Calculated properties

Formula; Space group; Case; Method; Result
ZrCdAl2; No. 123; in the ZrGaAl2 lattice; vdW-DF2; "C13 60.03 GPa; C33 185.5 GPa; C44 59.40 GPa; Poisson's ratio (Voigt–Reuss–Hill average) 0.256; polycrystalline longitudinal sound velocity 5.881 km s⁻¹; transverse elastic wave velocity in the polycrystal 3.366 km s⁻¹"
Al4Te2SeS; No. 160; -; HSE06+D3(BJ); "C13 13.98 GPa; C33 43.20 GPa; C44 13.80 GPa; Poisson's ratio (Voigt–Reuss–Hill average) 0.237"
VNi; No. 123; -; HISS; "C13 149.6 GPa; C33 421.3 GPa; C44 128.2 GPa; Poisson's ratio (Voigt–Reuss–Hill average) 0.328; polycrystalline longitudinal sound velocity 6.719 km s⁻¹; transverse elastic wave velocity in the polycrystal 3.397 km s⁻¹"
PtPd2Al; P4/mmm; on the lattice of PtPd2In; PBEsol; "C13 109.9 GPa; C33 176.2 GPa; C44 73.68 GPa; Poisson's ratio (Voigt–Reuss–Hill average) 0.325; polycrystalline longitudinal sound velocity 4.113 km s⁻¹; transverse elastic wave velocity in the polycrystal 2.095 km s⁻¹"
Fe9Co2Pd; No. 123; -; LDA; "C13 203.8 GPa; C33 289.0 GPa; C44 139.0 GPa; maximum site-projected spin moment 2.535 μB; MCA energy (positive for easy-axis anisotropy) 0.020 meV per atom; MAE per unit volume (positive for easy-axis anisotropy) 0.290 MJ/m³"
MgCdTe2; P-4m2; -; r2SCAN; "C13 33.57 GPa; C33 49.39 GPa; C44 19.58 GPa; Poisson's ratio (Voigt–Reuss–Hill average) 0.341; polycrystalline longitudinal sound velocity 3.497 km s⁻¹; transverse elastic wave velocity in the polycrystal 1.716 km s⁻¹"
CuGaSiTe4; No. 82; in the CuInSiTe4 lattice; PBEsol; "C13 20.92 GPa; C33 40.72 GPa; C44 25.90 GPa; Poisson's ratio (Voigt–Reuss–Hill average) 0.217; polycrystalline longitudinal sound velocity 3.097 km s⁻¹; transverse elastic wave velocity in the polycrystal 1.862 km s⁻¹"
Na2InAlSe4; No. 82; -; PBEsol; "C13 25.09 GPa; C33 21.65 GPa; C44 14.36 GPa; Poisson's ratio (Voigt–Reuss–Hill average) 0.365; polycrystalline longitudinal sound velocity 3.117 km s⁻¹; transverse elastic wave velocity in the polycrystal 1.436 km s⁻¹"
In2GaSe2S; No. 156; -; rev-vdW-DF2; "C13 12.43 GPa; C33 34.06 GPa; C44 10.01 GPa; Poisson's ratio (Voigt–Reuss–Hill average) 0.260"
MnCo3Ga4; No. 123; -; PBEsol; "C13 155.4 GPa; C33 195.2 GPa; C44 120.1 GPa; maximum site-projected spin moment 2.391 μB; Poisson's ratio (Voigt–Reuss–Hill average) 0.306; polycrystalline longitudinal sound velocity 5.616 km s⁻¹"
PbZnTe2; No. 123; -; SOGGA; "C13 25.23 GPa; C33 108.7 GPa; C44 14.14 GPa; Poisson's ratio (Voigt–Reuss–Hill average) 0.309; polycrystalline longitudinal sound velocity 3.221 km s⁻¹; transverse elastic wave velocity in the polycrystal 1.694 km s⁻¹"
NaLi2AcSb2; No. 164; -; PBEsol; "C13 20.67 GPa; C33 73.22 GPa; C44 34.43 GPa; Poisson's ratio (Voigt–Reuss–Hill average) 0.189; polycrystalline longitudinal sound velocity 3.842 km s⁻¹; transverse elastic wave velocity in the polycrystal 2.380 km s⁻¹"
MoRuSi; No. 187; -; r2SCAN; "C13 106.0 GPa; C33 499.1 GPa; C44 81.25 GPa; Poisson's ratio (Voigt–Reuss–Hill average) 0.342; polycrystalline longitudinal sound velocity 6.630 km s⁻¹; transverse elastic wave velocity in the polycrystal 3.246 km s⁻¹"
SrTaNO2; No. 99; -; PBEsol; "C13 107.3 GPa; C33 150.6 GPa; C44 89.82 GPa; Poisson's ratio (Voigt–Reuss–Hill average) 0.259; polycrystalline longitudinal sound velocity 5.890 km s⁻¹; transverse elastic wave velocity in the polycrystal 3.359 km s⁻¹"
La2Rh4FeP3; P-4m2; -; r2SCAN; "C13 126.5 GPa; C33 246.6 GPa; C44 81.97 GPa; maximum site-projected spin moment 2.986 μB; Poisson's ratio (Voigt–Reuss–Hill average) 0.315; polycrystalline longitudinal sound velocity 5.514 km s⁻¹"
Co8Ni; I4/mmm; -; PBEsol; "C13 198.6 GPa; C33 334.1 GPa; C44 169.2 GPa; maximum site-projected spin moment 1.653 μB; Poisson's ratio (Voigt–Reuss–Hill average) 0.295; polycrystalline longitudinal sound velocity 6.502 km s⁻¹"
AuAg; No. 141; initially I41/amd; r2SCAN; "C13 119.5 GPa; C33 149.2 GPa; C44 44.69 GPa; Poisson's ratio (Voigt–Reuss–Hill average) 0.395; polycrystalline longitudinal sound velocity 3.387 km s⁻¹; transverse elastic wave velocity in the polycrystal 1.411 km s⁻¹"
Sc2Co3Al; No. 194; in the Sc2Co3In lattice; r2SCAN; "C13 38.91 GPa; C33 118.3 GPa; C44 11.26 GPa; maximum site-projected spin moment 1.788 μB; Poisson's ratio (Voigt–Reuss–Hill average) 0.329"
Ag2AlGaS4; No. 121; -; r2SCAN; "C13 59.30 GPa; C33 103.0 GPa; C44 25.23 GPa; Poisson's ratio (Voigt–Reuss–Hill average) 0.359; polycrystalline longitudinal sound velocity 4.815 km s⁻¹; transverse elastic wave velocity in the polycrystal 2.259 km s⁻¹"
HfIr2Cu; P4/mmm; -; r2SCAN; "C13 203.0 GPa; C33 346.2 GPa; C44 131.7 GPa; Poisson's ratio (Voigt–Reuss–Hill average) 0.306; polycrystalline longitudinal sound velocity 4.750 km s⁻¹; transverse elastic wave velocity in the polycrystal 2.512 km s⁻¹"
NaRuS2; P-3m1; -; LDA; "C13 44.16 GPa; C33 106.6 GPa; C44 32.74 GPa; Poisson's ratio (Voigt–Reuss–Hill average) 0.321; polycrystalline longitudinal sound velocity 5.132 km s⁻¹; transverse elastic wave velocity in the polycrystal 2.634 km s⁻¹"
Fr3HCl2; No. 164; -; HSEsol; "C13 9.57 GPa; C33 18.24 GPa; C44 9.99 GPa; Poisson's ratio (Voigt–Reuss–Hill average) 0.279; polycrystalline longitudinal sound velocity 1.991 km s⁻¹; transverse elastic wave velocity in the polycrystal 1.103 km s⁻¹"
GaAl4As4Sb; No. 119; -; r2SCAN; "C13 51.17 GPa; C33 108.6 GPa; C44 53.21 GPa; Poisson's ratio (Voigt–Reuss–Hill average) 0.252; calculated Vickers hardness (empirical relation) 6.330 GPa; polycrystalline longitudinal sound velocity 5.532 km s⁻¹"
CoPtCu6; No. 187; in the CoPtNi6 lattice; PBEsol; "C13 164.0 GPa; C33 407.0 GPa; C44 58.09 GPa; maximum site-projected spin moment 1.355 μB; Poisson's ratio (Voigt–Reuss–Hill average) 0.377; polycrystalline longitudinal sound velocity 5.355 km s⁻¹"